{"formula": "KMgInSb2", "sg": "P3m1", "xc": "HSEsol", "theoretical band gap [eV]": 0.2}
{"formula": "Fe2RhSi", "sg": "F-43m", "xc": "PBE", "crystallographic density Dx [g cm⁻³]": 8.26, "ΔE vs. competing phases [meV atom⁻¹]": 61, "cohesive energy per atom [eV atom⁻¹]": 5.41, "density of states at the Fermi level [per eV per atom]": 0.42}
{"formula": "F2 Fe2 O1 Ra2 S2", "sg": "I4/mmm", "xc": "r²SCAN", "net magnetization [Bohr magnetons per atom]": 0.0}
{"formula": "clinopyroxene ZnSiO₃", "sg": "C2/c", "xc": "r²SCAN", "net magnetization [Bohr magnetons per atom]": 0.0}
{"formula": "Ba2 Br5 Tl1", "sg": "I4/mcm", "xc": "HSE06", "theoretical minimum direct band gap [eV]": 4.68}
{"formula": "B2 H7 Na1", "sg": "C2", "xc": "r²SCAN", "enthalpy of formation [eV atom⁻¹]": -0.2}
{"formula": "C2 Pa2 Te1", "sg": "I4/mmm", "xc": "PBE", "crystallographic density Dx [g cm⁻³]": 9.94, "ΔE vs. competing phases [meV atom⁻¹]": -113, "cohesive energy per atom [eV atom⁻¹]": 7.06}
{"formula": "Ti2Cu", "sg": "I4/mmm", "xc": "r²SCAN", "bulk modulus B [GPa]": 134}
{"formula": "Mg1 Sc1 Si1", "sg": "Pnma", "xc": "r²SCAN", "volume per atom [Å³ per atom]": 19}
{"formula": "Ba3 Fe4 Mo1 O12", "sg": "C2", "case": "transition: Curie", "xc": "r2SCAN disordered spins, mean field", "Curie temperature TC in the mean-field approximation from the spin-disordered state [K]": 1727}
{"formula": "I1 Pd1 Se2", "sg": "Pmma", "xc": "r²SCAN", "enthalpy of formation [eV atom⁻¹]": -0.2}
{"formula": "B1 Be2 Ta5 Ti1", "sg": "Fmm2", "xc": "r²SCAN", "theoretical band gap [eV]": 0.0}